{"compound": "5-layer stack of BN in Ab Bc Cb Ba Ab stacking", "system": "sites lettered from the bottom, anions in capitals", "method": "rev-vdW-DF2", "remark": "not checked against measurements; this method probably binds layers somewhat too strongly", "interlayer binding energy per interface [meV Å⁻²]": 21.22}
{"compound": "two parallel MoSi₂N₄ layers sliding from AbBcBbA BcCaCcB to AbBcBbA CaAbAaC registry", "system": "at +4% biaxial strain, sites lettered from the bottom, anions in capitals", "method": "rev-vdW-DF2", "remark": "not checked against measurements; this method probably binds layers somewhat too strongly", "interlayer cohesive energy [meV Å⁻²]": 23.20, "sliding barrier ΔE [meV per unit cell]": 15.87, "areal sliding energy barrier [meV Å⁻²]": 2.010}
{"compound": "2L-MgCl₂ (antiparallel, AbC AcB → AbC BaC sliding)", "system": "sites lettered from the bottom, anions in capitals", "method": "DFT (LDA)", "remark": "not checked against measurements; the LDA lacks long-range dispersion", "interlayer cohesive energy [meV Å⁻²]": 6.59}
{"compound": "bilayer of α-In2Se3-type Al2Te3 (fourfold side down) sliding from AbBcA BaAcB to AbBcA CbBaC stacking", "system": "sites lettered from the bottom, anions in capitals", "method": "optB86b-vdW", "remark": "not checked against measurements; rough, as the gap is nearly or fully closed; sensitive to the choice of valence shells", "interlayer binding energy (in AbBcA BaAcB stacking) [meV/Å²]": 19.57, "peak interlayer shear stress (out of AbBcA BaAcB stacking) [MPa]": 294}